Computed values

* K4Mg25 in I-43m, face: (1 0 0): a learned potential, on slabs that it relaxed and DFT didn't mean surface energy of the equilibrium shape, from slabs that a learned potential relaxed and DFT didn't 0.46 J/m², share of the equilibrium shape on its main form of face, from slabs that a learned potential relaxed and DFT didn't 32 %, flatness of the equilibrium shape, from slabs that a learned potential relaxed and DFT didn't 1, elongation of the equilibrium shape, from slabs that a learned potential relaxed and DFT didn't 1, sphericity of the equilibrium shape, from slabs that a learned potential relaxed and DFT didn't 0.97, share of the equilibrium shape on {100}, from slabs that a learned potential relaxed and DFT didn't 32 %
* Sc2HfWOs4 in R-3m, (01-12) surface: DFT-r2SCAN surface energy 2.92 J/m2
* CeThO4 in R-3m: DFT-HSE06 theoretical band gap 3.52 eV
* AlIn2Mg3P3SSe2 in Pmn21: a search for surface states (r2SCAN+rVV10) theoretical part of the gap that surface states fill 0.03 eV, theoretical reach of filled surface states into the gap 0.03 eV, theoretical reach of empty surface states into the gap 0.00 eV
* Bi2In13Se21 in R-3: r2SCAN+rVV10 formation energy -0.60 eV/atom
* ScNi4P3 in P4/mmm: DFT-r2SCAN formation energy -0.83 eV/atom
* Rb3NbTeS3 in P1: r2SCAN+rVV10 formation energy -1.33 eV/atom
* O8P2SnSr in C2/c: DFT-HSE06 theoretical band gap 5.87 eV [lab value: O8P2SnSr (phase not stated): optical gap = 3.76 eV (UV absorption edge, UV-Vis absorption)]
* BrNaO47Ru11 in P1: optB86b-vdW volume 15.8 Å³/atom
* Bi(HSeO3)(SeO3) in Cc: DFT-r2SCAN electronic permittivity by r2SCAN 3.80
* C7Sc6Ta2 in C2/m: DFT-r2SCAN (remark: the magnetic order is undecided) magnetic moment 0.06 μB/atom
* BiSc3S6 in R3: DFT-r2SCAN density 3.95 g/cm³, energy above competing phases 46 meV/atom, cohesive energy 4.92 eV/atom
* Ba2Sn in Pnma, elements: metals: r2SCAN+rVV10 energy of the cheapest swap of two unlike atoms 3.35 eV
* NiPd3Si4 in P21/m: DFT-r2SCAN mean energy of a set of vacancies 0.74 eV
* NiPdPt2 in P4/mmm, interstitial H: DFT-r2SCAN binding energy of one added H atom -0.20 eV, volume that one added H atom takes up 2.6 Å³, change of the cell's net moment with one H atom added -0.22 μB, net moment lost on adding one H atom 0.22 μB
* PtGeTe in P213: DFT-HSE06 theoretical least direct gap 0.89 eV, theoretical band gap with spin-orbit coupling 0.54 eV
* ErPt in P63/mmc: DFT-r2SCAN volume 22.6 Å³/atom
* CuZnGeO4 in P4122: r2SCANh volume 10.2 Å³/atom
* O48Ti22W in P2/m: r2SCAN+U magnetic moment 0.00 μB/atom
* AgLa5S8 in I-4: a learned potential, on slabs that it relaxed and DFT didn't mean surface energy of the equilibrium shape, from slabs that a learned potential relaxed and DFT didn't 0.89 J/m², share of the equilibrium shape on its main form of face, from slabs that a learned potential relaxed and DFT didn't 24 %, flatness of the equilibrium shape, from slabs that a learned potential relaxed and DFT didn't 1, elongation of the equilibrium shape, from slabs that a learned potential relaxed and DFT didn't 1.15, sphericity of the equilibrium shape, from slabs that a learned potential relaxed and DFT didn't 0.96
* Mg2Pd6B in Fm-3m: DFT-r2SCAN density 8.87 g/cm³, energy above competing phases -114 meV/atom, cohesive energy 4.40 eV/atom, states at Fermi level 0.25 per eV per atom
* IrOs3(0001) surface in P63/mmc: DFT-r2SCAN work function 5.41 eV
* Cu3P in I-43d: DFT-r2SCAN density 7.23 g/cm³, energy above competing phases 10 meV/atom, cohesive energy 3.85 eV/atom, states at Fermi level 0.20 per eV per atom [lab value: Cu3P (P63cm): density = 7.15 g/cm³]
* FHoO in Pnma: DFT-r2SCAN (remark: 4f moments left out) magnetic moment 0.00 μB/atom